We ran rev-vdW-DF2 on Al(CH$_3$CH(CH$_2$)CH$_3$)3Cl* + Ta(CH$_3$)$_3$Cl* → Al(CH$_3$CH(CH$_2$)CH$_3$)2Cl* + Ta(CH$_3$CH(CH$_2$)CH$_3$)(CH$_3$)$_3$Cl* on the Al-terminated Al$_3$Ta(110) surface and found that its transition-state Al–C bond length for the bond being broken is 2.39 angstrom, its C-Ta bond length in the transition state (forming bond) is 2.58 angstrom, its imaginary frequency of the transition state (magnitude, rigid slab) is 346 1/cm, its net QTAIM charge on the adsorbate in the transition state is -1.96 e and its change in forward activation energy on including zero-point energy is 0.08 eV.